Calculated properties

direct conversion of solid Ga2Cl4H2 into Ga2Cl4H2 vapor, molecular crystal, space group C2/c, 2 formula units per primitive cell by r²SCAN-D4//rev-vdW-DF2 (remark: the same calculation in rev-vdW-DF2 missed its lab check on differences between like compounds) → electronic sublimation energy (no vibrational corrections) 81.9 kJ/mol, solid-to-gas enthalpy change at 298 K 76.8 kJ/mol, D4 vdW part of the vibrationless sublimation energy 41.8 kJ/mol
zero-bias (short-circuit) capacitor with Mo(110) contacts on both faces of a P42/nmc ZrO2(100) layer, 8 cation planes thick, clamped to the polar phase's lattice, pseudocubic indices, fourfold axis in the plane along the polar phase's long axis, bcc Mo strained to fit the film, abrupt single-domain model by r²SCAN+rVV10 (remark: the same calculation in HSE06 missed its lab check) → mean electron SBH of the two contacts 0.88 eV, (Φ_p,top + Φ_p,bottom)/2 3.75 eV
SiH3N(C(CH3)(NCH3))(CH3)* → Me-amd* + SiH3* on the Si-terminated NiSi2(111) surface, Me-amd: N,N'-dimethylacetamidinate by rev-vdW-DF2 (remark: it probably has a faster way to split) → stretched N-Si bond length in the TS geometry (bond breaking) 1.87 Å, rigid-slab imaginary frequency at the first-order saddle point, given as a positive number 150 1/cm, net charge on the adsorbate at the saddle point (Bader partitioning) -0.25 e, ZPE difference between transition state and initial state 0.00 eV
Nb5Ba2O9 (P4/mmm, no. 123), r2SCAN structure by PBEsol → areal ballistic conductance for transport normal to the (001) plane 0.0884 ×10¹⁵ S/m², areal ballistic conductance for transport normal to the (100) plane 0.333 ×10¹⁵ S/m², areal ballistic conductance for transport normal to the (110) plane 0.307 ×10¹⁵ S/m², areal ballistic conductance for transport normal to the (101) plane 0.316 ×10¹⁵ S/m², areal ballistic conductance for transport normal to the (111) plane 0.301 ×10¹⁵ S/m²
tetragonal HfO2 in P42/nmc with La at 12.5% and Ti at 6.25% of the cation sites and O vacancies at 3.12% of the O sites for charge neutrality, stress-free, one quasi-random Hf26La4Ti2O62 cell by PBEsol (remark: the same calculation in r2SCAN+rVV10 missed its lab check; the polar phase is strongly distorted; the tetragonal cell is distorted, and is tetragonal only on average) → energy relative to the polar o-phase (Pca2_1) -26.1 meV per formula unit
clean CoSi2(111) surface with Si–Co–Si trilayer termination, C atom (in CF2; bonded to 2 F, and to Si and Co of the surface) of reacted CF3 (split into CF2 (on Co and Si) and F (on Si)), coverage 0.91 per nm² by PBEsol ΔSCF on r²SCAN+rVV10 geometries (remark: its lab check passed, but had no case like this; other products may be lower) → binding energy E_b of the carbon 1s level with respect to the Fermi energy after calibration to one experimental line 286.74 eV
Al(CH3) overlayer on Rh(111), 1.01 nm² cell by optB88-vdW//rev-vdW-DF2 (remark: not checked against measurements) → integral formation energy per adsorbate at 1.0 nm⁻², Al(s)/CH4(g)/H2(g) references -1.46 eV, integral formation energy per adsorbate at 4.0 nm⁻², Al(s)/CH4(g)/H2(g) references -1.58 eV, integral formation energy per adsorbate at 6.0 nm⁻², Al(s)/CH4(g)/H2(g) references -1.60 eV, integral formation energy per adsorbate at 7.0 nm⁻², Al(s)/CH4(g)/H2(g) references -1.59 eV, integral formation energy per adsorbate at 7.9 nm⁻², Al(s)/CH4(g)/H2(g) references -1.56 eV, integral formation energy per adsorbate at 8.9 nm⁻², Al(s)/CH4(g)/H2(g) references -1.45 eV
B-Ta2O5 (C2/c), Li on Ta's site by r2SCAN (remark: this charge state isn't settled) → closest lithium–oxygen distance, charge state +2 1.85 Å, magnitude of the Li displacement from its lattice site for defect charge +2 0.61 Å, closest lithium–oxygen distance, charge state +1 1.83 Å, magnitude of the Li displacement from its lattice site for defect charge +1 0.66 Å, closest lithium–oxygen distance, charge state 0 1.81 Å, magnitude of the Li displacement from its lattice site for defect charge 0 0.70 Å
Ru adatom on Pt(2 ML)/Ru(0001), pseudomorphic by r²SCAN+rVV10 (remark: the adatom is metastable, as it's lower once it enters or rearranges the surface; the added element's arrangement is assumed) → nearest-neighbour distance to Pt at the preferred adsorption site 2.49 Å, perpendicular height over the clean surface's highest atom, in the most favorable site 1.95 Å, Bader charge at the preferred adsorption site 0.57 e, abs(μ_spin) on the adatom (Hirshfeld, lowest site) 2.95 μ_B
WSi2 (tungsten silicide) (I4/mmm, no. 139), unsupported 1.14-nm-thick nanosheet with (110) faces, made, 5 atomic layers, 300 K, current along [1-1-1] by r2SCAN (remark: not checked against measurements) → ballistic conductance per unit width for a Fermi level shift of -0.2 eV 7.99 G₀/nm, ballistic conductance per unit width for a Fermi level shift of -0.1 eV 7.23 G₀/nm, ballistic conductance per unit width for a Fermi level shift of +0.1 eV 5.28 G₀/nm, ballistic conductance per unit width for a Fermi level shift of +0.2 eV 5.11 G₀/nm
amorphous form of Ga2O3, O atom (bonded to 3 Ga; 2.66 Å from the defect) at an O vacancy (charge 0; the missing O was bonded to 4 Ga; nearest metals Ga at 1.5 Å, Ga at 1.8 Å, Ga at 2.3 Å, Ga at 2.3 Å and Ga at 3.4 Å) by HSE06 on r²SCAN geometries (remark: such values missed their lab check; a learned potential made the glass) → C_Q(¹⁷O) -4.16 MHz
α-cristobalite SiO2(101) with 4.9 single silanols per nm², reaction O-Hf(NEtMe)3* + MeNH2 → O-Hf(NHMe)(NEtMe)2* + HNEtMe (co-reactant's ligand exchange; following O-H* + Hf(NEtMe)4 → O-Hf(NEtMe)3* + HNEtMe; the grafted Hf is bonded to one O and one OH of the surface), 1.63 nm² cell by transition-state theory on ωB97M-V//r²SCAN+rVV10 (remark: r2SCAN+rVV10 missed its lab check on barriers; a barrierless path may exist; a lower path may exist) → log₁₀ of the first-order rate constant for reaction from the adsorbed state, in s⁻¹, at 100 °C -0.8, log₁₀ of the first-order rate constant for reaction from the adsorbed state, in s⁻¹, at 200 °C 2.1, log₁₀ of the first-order rate constant for reaction from the adsorbed state, in s⁻¹, at 300 °C 4.1, log₁₀ of the first-order rate constant for reaction from the adsorbed state, in s⁻¹, at 400 °C 5.4
gaseous Se(CF3)⁺, cation of: (trifluoromethyl)selenium by ωB97M-V//ωB97X-D3(BJ) → GS spin multiplicity 3
sapphire (aluminum(III) oxide), complex formed by an oxygen monovacancy and nitrogen substituting for oxygen, charge 0, spin 1/2, about C1 symmetry, nucleus: Al with 5 O at 1.84 to 1.94 Å, 3.39 Å from the atom with the most spin by r²SCAN on HSE06 geometries (remark: the isotropic part lacks core polarization) → isotropic hyperfine parameter a for ²⁷Al 186 MHz, ²⁷Al dipolar hyperfine coupling b (A_∥ = a_iso + 2b) 14.0 MHz
bare Mo(110), MoO2Br2 adsorbed, 1.12 nm² cell by transition-state theory on r²SCAN+rVV10 (remark: the adsorbed molecule has a nearly broken bond) → activation energy for molecular desorption from the Arrhenius equation at 250 °C 5.58 eV, log10(ν_des / s⁻¹) for desorption of the intact molecule at 250 °C 18.3, 150 °C rate constant for desorption as the intact molecule, as log10(k/s⁻¹) -48.2, 250 °C rate constant for desorption as the intact molecule, as log10(k/s⁻¹) -35.5, 350 °C rate constant for desorption as the intact molecule, as log10(k/s⁻¹) -26.9, 450 °C rate constant for desorption as the intact molecule, as log10(k/s⁻¹) -20.7
Al (aluminium) (Fm-3m, no. 225), Ag replacing Al at the coherent twin interface with (111) twin plane by PBEsol on rescaled r²SCAN geometries (VASP) (remark: not checked against measurements) → segregation energy at the site closest to the fault plane (negative = bound) 0.000 eV, segregation energy at the lowest-energy site near the fault (negative = bound) -0.013 eV
gas-phase ligand-exchange reaction MoO2I2 + AlCl3 → MoO2ClI + AlCl2I by collision-limit rate theory on ωB97M-V//ωB97X-D3(BJ) (remark: not checked against measurements; no saddle was found, and the real rate may be far lower) → log10 of the upper-bound bimolecular rate constant in cm³/(molecule·s) at 100 °C (high-pressure limit) -10.5, log10 of the upper-bound bimolecular rate constant in cm³/(molecule·s) at 200 °C (high-pressure limit) -10.2, log10 of the upper-bound bimolecular rate constant in cm³/(molecule·s) at 300 °C (high-pressure limit) -10.0, log10 of the upper-bound bimolecular rate constant in cm³/(molecule·s) at 400 °C (high-pressure limit) -9.9
amorphous Si3N4 with 4.3 NH2 and 4.3 NH per nm², with adsorbed RuO4, coverage 0.86 per nm², intact by ωB97M-V//r²SCAN+rVV10 (remark: not checked against measurements; one small patch, and a learned potential made the glass; the surface is metastable, as it has a lower form; a bond of the surface opens) → adsorbate binding energy E_b (more negative = stronger binding) -2.09 eV
wurtzite Al0.67Sc0.33N with Ca on 2.08% of the cation sites and Si on 2.08% of the cation sites, stress-free, one quasi-random Al30Sc16SiCaN48 cell by r²SCAN+rVV10 → mean atomic charge of Al from Bader analysis 2.49 e, mean atomic charge of Sc from Bader analysis 1.88 e, mean atomic charge of Ca from Bader analysis 1.41 e, mean atomic charge of Si from Bader analysis 3.13 e, mean atomic charge of N from Bader analysis -2.28 e
Ge (germanium), complex formed by an interstitial hydrogen atom and a substitutional phosphorus dopant, at the measured lattice, charge 0, C3v symmetry by PBEsol (remark: the structure may be metastable in r2SCAN) → length of the H–Ge bond at the defect center in a supercell of 64 lattice sites with single-k-point sampling 1.637 Å, average P–Ge bond length (3 bonds of the defect P, 64-site supercell, single k-point) 2.386 Å
amorphous oxide with a metal composition of In:Ga:Zn = 4:2:3, O atom (bonded to 2 In and 2 Zn; 3.01 Å from the defect) at interstitial H (charge -1; as H on metal; nearest metals Zn at 1.7 Å, In at 2.0 Å, Zn at 2.4 Å, Ga at 3.2 Å and In at 3.2 Å) by LAK on r²SCAN geometries (remark: such values missed their lab check; a learned potential made the glass; usually not the lowest form at this charge) → C_Q(¹⁷O) -0.69 MHz
InGaZnO4 (space group R3m) doped with 3.1×10²¹ cm⁻³ Si on 25% of the In sites, crystal with Ga and Zn in separate layers, periodic array of neutral dopants, at the undoped r2SCAN lattice, no spin-orbit coupling by r2SCAN (remark: not checked against measurements) → free electrons per dopant 1
beta-carborundum, interstitial gold atom, charge +1, no free-carrier scattering, 1e20 defects/cm³ by r²SCAN + T-matrix and Boltzmann transport (remark: this method missed its lab check on dopants that give free carriers; the defect's scattering is probably a little low) → suppression of the phonon thermal conductivity at 300 K 74 %, extra thermal resistivity at T = 300 K 5.7 m K/kW
bare (110) face of InP, reaction AsH2C(CH3)3(g) → AsHC(CH3)3* + H* (dissociative adsorption; AsHC(CH3)3 goes to the In atom and H to the P atom) at two bonded surface atoms (bare In and bare P), 1.47 nm² cell by r²SCAN+rVV10 (remark: charges from the smooth valence density) → q_Bader(reacting P) at the TS -0.76 e, q_Bader(reacting In) at the TS 0.85 e, q_Bader(reacting As) at the TS 0.28 e, q_Bader(reacting H) at the TS 0.00 e